{"compound": "bare Pd(111)", "system": "surface Pd atom (bonded to 9 Pd, and to Si of the adsorbate; 0.1 Å above the adsorbate-free surface's top heavy atom; Pd-Pd 2.70 to 2.85 Å, Pd-adsorbate Si 2.25 Å) beside reacted SiH2Cl2 (split into Cl2Si (on Pd) and 2 × H (on Pd)), coverage 0.95 per nm²", "method": "RPBE ΔSCF on r²SCAN+rVV10 geometries", "remark": "its lab check passed, but had no case like this; other products may be lower", "core-level Pd 3d5/2 binding energy (from the Fermi level, calibrated to one measured line) [eV]": 335.80, "core-level Pd 3d5/2 binding-energy shift (relative to the substrate's own line) [eV]": 0.72}